Computed values

scalar-relativistic MP2 run on an isolated pair of neutral He and Cd atoms, lowest electronic state found, relative to the separate atoms (remark: not checked against measurements) finished: interaction energy (0.07 Å apart) = 11192.7 eV, interaction energy (0.1 Å apart) = 6494.6 eV, interaction energy (0.125 Å apart) = 4480.1 eV, interaction energy (0.15 Å apart) = 3254.5 eV, interaction energy (0.2 Å apart) = 1926.9 eV, interaction energy (0.25 Å apart) = 1253.4 eV
r²SCAN+rVV10 run on a-BN with sp² hybridization, one Kr atom, energetically preferred site in one glass model, centered 3.07 Å from the nearest atom of the unperturbed network, closest approach Kr–B at 3.14 Å, guest at rest (remark: the glass is a bond-switching model) finished: Bader charge of Kr = 0.00 e, largest displacement of an atom of the glass = 0.08 Å, strain energy of the glass = 0.03 eV
r²SCAN+rVV10 run on amorphous Si2N2O, reaction Si-O + H2O → Si-OH + H-O of one molecule with one Si-O bond, at one 1.64 Å bond picked as typical, with the attacked Si bonded to 1 O and 3 N, and the leaving O to 2 Si at an angle of 128° to the bond, at the transition state (remark: a learned potential made the glass; the attacked bond doesn't fully break) finished: imaginary wavenumber with the rest of the glass held still = 284 cm-1, distance from the attacked Si to the leaving O = 1.85 Å, distance from the attacked Si to the molecule's O = 1.83 Å, distance from the molecule's O to the transferred H = 1.44 Å, distance from the leaving O to the transferred H = 1.04 Å
one-shot HSE06 on r²SCAN+rVV10 orbitals and geometries run on antipolar o-ZrO2 (100) film (Pbca, freestanding, 6 cation layers thick), indexing cell: 10.1 × 5.3 × 5.1 Å, surface substitution: 3 O by 2 N, substitutions per face: 1 per 27 Å² cell (remark: this method missed its lab check; the k-mesh can miss a band edge) finished: ionisation energy (from the bulk band edge, mean of both faces) = 6.88 eV